Task: estimate the r2SCAN+U+rVV10 result for Rb2LiTiCl6 (space group C2/m).
Answer: conduction-band density-of-states effective mass 7.6 m₀, effective density of states at the conduction band edge at 300 K 5.3e+20 per cm³, energy difference from the first conduction band to the next with the same spin 0.03 eV, effective mass of holes 46 m₀, DOS effective mass m*_DOS (holes) 15 m₀ and 300 K effective density of valence-band states NV 1.5e+21 per cm³